FeCo<sub>3</sub>Ga<sub>2</sub> (P4/mmm); PET-OMat-S (machine-learned potential); min. optical phonon freq. at Γ (imag. as negative) 126.5 cm⁻¹
HfTiSe<sub>3</sub>Te (Pm), neutral vacant Se site (site 2 of 3), simulation box of 24 atoms; r²SCAN; N(E) within ~0.4 eV of E<sub>F</sub> 0.484 states/eV per atom
post-perovskite MgGeO<sub>3</sub>, Zn substitutional on Ge, substituted fraction x = 1/6; r²SCAN; a-axis lattice constant 2.844 Å; b-axis length 9.320 Å; c 6.947 Å; average nearest-neighbor distance at the 6-coordinate dopant site 2.046 Å; atomic volume change ΔΩ/Ω<sub>0</sub> 1.240 %
MnCoPtGa, thin film exposing the (110) face, film thickness ~8 Å; DFT-LDA; N(E) within ~0.2 eV of E<sub>F</sub> 0.684 states/eV per atom; degree of spin polarisation around E<sub>F</sub> -2.07 %; highest spin magnetic moment among all atomic sites 3.814 Bohr magnetons
InGaS2Se (Cm), (010) surface, 5.7 Å film; PET-OMat-S+D3(BJ) (machine-learned potential); γ<sub>surf</sub> 0.57 J m⁻²
orthorhombic FeS<sub>2</sub>(100) surface, d<sub>slab</sub> = 8.8 Å; optB88-vdW; calculated band gap 0.00 eV
Nb<sub>3</sub>Hf<sub>2</sub>VGeSi<sub>2</sub> (Amm2); r²SCAN; average distance between V and its 12 nearest neighbours 2.869 Å
AlP<sub>3</sub>, thin film exposing the (10-11) face, roughly 10 Å in thickness, outermost Al sites occupied by Ge; BEEF-vdW; electron work function 4.63 eV
KTlI<sub>2</sub> (C2/m); HSE; harmonic average of the effective mass of holes over crystal directions 1.113 m_0
ordered Si<sub>0.5</sub>Ge<sub>0.5</sub>(010) surface (Cm), 3.9 Å thick hydrogen-passivated film; WC; calculated minimum vertical band gap 2.089 eV
WTi<sub>2</sub>Si<sub>2</sub>C<sub>5</sub> (R3m), neutral antisite Si on the W sublattice, 40-atom cell, chemical potentials of the pure elements; BEEF-vdW (remark: doubtful: it includes the strain energy of another functional's geometry); formation energy -0.91 eV
PbB<sub>2</sub>Se<sub>4</sub>(100) surface (I422), d<sub>slab</sub> = 11.1 Å; HSE; γ<sub>surf</sub> 0.19 J m⁻²
Sc<sub>3</sub>ZrO (Cm); r²SCAN; a-axis lattice constant 10.32 Å; b-axis length 6.469 Å; c 5.747 Å
ZrSnS<sub>4</sub>(100) surface (P2<sub>1</sub>), d<sub>slab</sub> = 6.2 Å; HSE; electron affinity χ 4.81 eV
MgGa<sub>2</sub>SnN<sub>4</sub> (Pm), neutral antisite Mg on the Sn sublattice, simulation box of 32 atoms; DD-RSH-CAM (remark: doubtful: the k-mesh, or the interpolation on it, may be too coarse); calculated HOMO-LUMO gap 0.413 eV
PbCdSn<sub>2</sub>S<sub>4</sub> (Pm), freestanding sheet, 1-layer; r2SCAN+rVV10 (remark: doubtful); electron affinity χ 2.86 eV